Calculated properties

A cobalt atom occupying an indium lattice site in bixbyite diindium trioxide (Ia-3) (charge 0, spin 2, on the In site with 6 O at a mean 2.18 Å, about S6 symmetry, nucleus: In with 6 O at 2.13 to 2.24 Å, 3.81 Å from the atom with the most spin, mean of 6 alike) was studied in PBEsol on HSE06 geometries (remark: the sign means little, as η is near 1), where its quadrupolar coupling constant CQ of ¹¹⁵In equals 111 MHz.